GGA-PBEsol run on Si-site Cl at the (101) twin boundary in the C54 phase of TiSi2, one solute atom per 0.80 nm², with a the shortest axis and c the longest (remark: not checked against measurements) finished: E_seg at the most stable segregation site, relative to a substitutional site in bulk TiSi2 (negative if bound) = 0.07 eV
GGA-PBEsol run on P substituting for Ti at the coincidence interface of C54 TiSi2(001) with Si-terminated 3C-SiC(111), one solute atom per 0.59 nm², matched at 3:7 surface cells, rotated by 10.7°, SiC strained by 1.6% and 1%, with a the shortest axis and c the longest (remark: not checked against measurements; an idealized interface, with no sites tried inside the SiC; the two sides sheared, so it depends on the coverage; the solute relaxes over 1 Å off that site) finished: E_seg at the most stable segregation site, relative to a substitutional site in bulk TiSi2 (negative if bound) = -2.43 eV
r2SCAN+rVV10 run on S substituting for Si at the coincidence interface of C54 TiSi2(001) with two sheets of graphene, one solute atom per 0.59 nm², matched at 1:4 surface cells, rotated by 0.1°, graphene strained by -2.8% and -3.4%, with a the shortest axis and c the longest (remark: not checked against measurements; an idealized interface, with no sites tried inside the graphene) finished: E_seg at the most stable segregation site, relative to a substitutional site in bulk TiSi2 (negative if bound) = -1.66 eV
r²SCAN run on S substituting for Ti at the coincidence interface of C54 TiSi2(001) with Ta-terminated WC-type TaN(0001), substituting for Ti 0.5 Å from the interface plane, one solute atom per 1.38 nm², matched at 7:19 surface cells, rotated by 4.2°, TaN strained by -1.2% and -1.8%, with a the shortest axis and c the longest (remark: not checked against measurements; an idealized interface, with no sites tried inside the TaN; the host has moments that may be an artifact; the solute relaxes over 1 Å off that site) finished: impurity segregation energy with respect to a substitutional lattice site in bulk TiSi2 (negative if bound) = -2.04 eV
GGA-PBEsol run on As substituting for Si at the coincidence interface of C54 TiSi2(001) with Ru(0001), one solute atom per 0.79 nm², matched at 1:3 surface cells, rotated by 29.9°, Ru strained by 2% and 1.4%, with a the shortest axis and c the longest (remark: not checked against measurements; an idealized interface, with no sites tried inside the Ru) finished: E_seg at the most stable segregation site, relative to a substitutional site in bulk TiSi2 (negative if bound) = -0.05 eV
RPBE run on Cl substituting for Si at the metastable form of the coincidence interface of C54 TiSi2(001) with N-terminated wurtzite AlN(000-1), one solute atom per 0.79 nm², matched at 4:9 surface cells, rotated by 0.1°, AlN strained by 2.5% and 1.9%, with a the shortest axis and c the longest (remark: not checked against measurements; an idealized interface, with no sites tried inside the AlN; the clean interface may be only metastable; the solute relaxes over 1 Å off that site) finished: E_seg at the most stable segregation site, relative to a substitutional site in bulk TiSi2 (negative if bound) = -1.96 eV
r²SCAN run on Si substituting for Ti at the coincidence interface of C54 TiSi2(001) with Ti-terminated TiN(111), substituting on the most open Ti site, one antisite atom per 1.38 nm², matched at 7:19 surface cells, rotated by 4.2°, TiN strained by -3.1% and -3.6%, with a the shortest axis and c the longest (remark: not checked against measurements; an idealized interface, with no sites tried inside the TiN; the host has moments that may be an artifact; the interface was relaxed in a higher electronic state) finished: impurity segregation energy with respect to a substitutional lattice site in bulk TiSi2 (negative if bound) = -3.30 eV
r²SCAN run on carbon substituted for silicon at the coherent interface between C54-phase TiSi2(001) and oxygen-terminated alpha-quartz SiO2(0001), substituting for Si 1.1 Å from the interface plane, one solute atom per 0.59 nm², matched at 1:1 surface cells, rotated by 0.1°, SiO2 strained by -2.9% and -3.4%, with a the shortest axis and c the longest (remark: not checked against measurements; an idealized interface, with no sites tried inside the SiO2; the solute relaxes over 1 Å off that site) finished: impurity segregation energy with respect to a substitutional lattice site in bulk TiSi2 (negative if bound) = -1.46 eV
RPBE run on S substituting for Ti at the coincidence interface of C54 TiSi2(001) with bcc Ta(110), one solute atom per 1.18 nm², matched at 6:15 surface cells, rotated by 10.7°, Ta strained by 1.6% and 0.2%, with a the shortest axis and c the longest (remark: not checked against measurements; an idealized interface, with no sites tried inside the Ta) finished: E_seg at the most stable segregation site, relative to a substitutional site in bulk TiSi2 (negative if bound) = -2.96 eV